Simulation summary

* La<sub>2</sub>Co<sub>2</sub>NiPtAs<sub>4</sub> (space group #21): optB88-vdW (remark: doubtful: it includes the strain energy of another functional's geometry) mixing energy relative to LaCoNiAs<sub>2</sub> and LaCoPtAs<sub>2</sub> in the I-4m2 structure -7.874 meV per atom